DFT results

According to r2SCAN+rVV10, single Cs atom on freestanding monolayer 1H-MoTe2 with an O_Te substitutional defect in the upper face (relaxed adsorption geometry, approach from above) (remark: this method missed its lab check) has a z (mid-plane of the sheet = 0) of 3.92 Å.
According to r2SCAN+rVV10, one Sr atom on free-standing monolayer 1T-PtS2 with one S vacancy in the upper face (where it lands from above) (remark: this method missed its lab check) has a z (mid-plane of the sheet = 0) of 2.25 Å.
According to r2SCAN+rVV10, single Cs atom on freestanding 1T-TiS2 monolayer with one S vacancy in the top S layer (at the saddle point for penetration through the sheet) has a z (mid-plane of the sheet = 0) of 0.01 Å, a net atomic charge of Cs from Bader analysis of 0.73 e, a nearest-neighbor Cs–Ti distance of 2.96 Å, a nearest-neighbor Cs–S distance of 3.05 Å and a sheet distortion energy (E_dist) of 4.85 eV.
At the r2SCAN+rVV10 level, single Bi atom on freestanding monolayer 1H-WS2 with an O_S substitutional defect in the upper face (relaxed adsorption geometry, approach from above) (remark: this method missed its lab check) shows a z (mid-plane of the sheet = 0) of 4.14 Å.
According to r2SCAN+rVV10, one Cd atom on free-standing monolayer 1T-SnS2 with one S vacancy in the upper face (at its deepest site) (remark: a lower state that displaces an atom of the sheet isn't counted) has a z (mid-plane of the sheet = 0) of -2.51 Å, a net atomic charge of Cd from Bader analysis of 0.87 e, a m_Hirshfeld(Cd) of 0.00 μB, a net spin moment of 0.0 μB, a nearest-neighbor Cd–S distance of 2.38 Å and a nearest-neighbor Cd–Sn distance of 2.99 Å.
According to r2SCAN+rVV10, single Nb atom on freestanding monolayer 1H-MoSe2 with an O_Se substitutional defect in the upper face (adsorption site on approach from below) (remark: this method missed its lab check) has a z (mid-plane of the sheet = 0) of -3.09 Å.
According to r2SCAN+rVV10, one Hf adatom on free-standing monolayer h-BN with a Stone-Wales defect (adsorption site on approach from below) (remark: this method missed its lab check; the atom heals the defect) has a z (mid-plane of the sheet = 0) of -2.04 Å.
At the r2SCAN+rVV10 level, one He atom on free-standing monolayer 1H-MoTe2 with one Te vacancy in the upper face (in its physisorption well on the upper side) shows a perpendicular height above the median plane of the sheet of 4.34 Å, a lateral dist. to defect center of 0.05 Å, a net atomic charge of He from Bader analysis of -0.01 e, a d_min(guest He–sheet Te) of 4.14 Å, a largest atomic shift in the 2D host lattice of 0.00 Å and a total magnetic moment of 0.00 μB.